Simulation summary

* ScCuNiSn in F-43m: HSE06 heat of formation -0.5 eV/atom
* SnPb₃Ge₂Si₂ in C2, #5: vdW-DF-C09 (remark: doubtful: it includes the strain energy of another functional's geometry) heat of formation 0.3 eV/atom
* In₂MnSnS₄ in I4̄2m, #121: r2SCANh computed E_gap 0.8 eV
* Ba₂AgAu₄Bi₃ in P4̄m2, #115: r2SCAN density of states within about 0.2 eV of the Fermi energy 0.301 states/eV per atom
* Cs₂P₂S₅O in Imm2, #44: PBEsol vt (polycrystal) 1.333 km s⁻¹, elastic Debye temperature θD 142.9 K
* CsLiSnBr₅Cl in P1, #1: MACE-MPA-0+D3(BJ) (machine-learned potential) heat of formation -1.4 eV/atom
* CoAlSi in P2₁/m, #11: LDA V/N 13 Å³/atom
* Ba4SbBiO in I4mm: r2SCAN (remark: without LO-TO splitting) highest phonon wavenumber at q = 0 (without LO–TO splitting) 235 cm-1
* TiV2CN2 in P-3m1: PBEsol in-plane ρ0 × λ (⊥ c) 6.440 10⁻¹⁶ Ω m², (ρλ)_c 6.389 10⁻¹⁶ Ω m², polycrystalline Poisson's ratio ν (Hill average) 0.235, longitudinal sound speed in the polycrystalline material 9.996 km s⁻¹, vt (polycrystal) 5.883 km s⁻¹, elastic Debye temperature θD 939.5 K
* In₂GaAsP₂ in I4̄m2, #119: HSE06 heat of formation -0.4 eV/atom
* CsOsF₆ in R3̄, #148, +1.5% axial strain in the [11̄00] direction: HSE06 lowest ω_opt(Γ) (< 0 if imaginary) 16.95 cm-1
* RbMgBi in P4/nmm, #129: mBEEF me* 0.09 m₀